First-principles data

W(NtBu)2(NMe2)2 adsorbed on hydroxylated hexagonal La2O3(0001), with 10.0 OH per nm², coverage 0.83 per nm², intact | r²SCAN+rVV10 (remark: one of several forms of this termination; the surface is metastable, as it has a lower form; a bond of the surface opens) | shortest bond from adsorbate W to surface O: 2.13 Å | shortest H-bond distance r(H···N), surface O-H donor: 1.77 Å | largest change in W-N bond length on adsorption: 0.133 Å | largest change in C-N bond length on adsorption: 0.019 Å
W(NtBu)2(NMe2)2 adsorbed on dried amorphous SiO2, with strained, exposed Si and 1.4 free OH per nm², coverage 0.34 per nm², intact | r²SCAN+rVV10 (remark: one small patch, and a learned potential made the glass; the surface is metastable, as it has a lower form) | shortest bond from adsorbate W to surface O: 2.08 Å | shortest bond from adsorbate N to surface Si: 1.86 Å | largest change in W-N bond length on adsorption: 0.247 Å | largest change in C-N bond length on adsorption: 0.042 Å | largest change in C-H bond length on adsorption: -0.011 Å
WCl₅ on a (2×2)-O overlayer at fcc hollows on Ir(111), θ_O = 1/4 ML, coverage 0.98 per nm², intact | vdW-DF2 (remark: a bond of the surface opens) | shortest bond from adsorbate W to surface O: 1.80 Å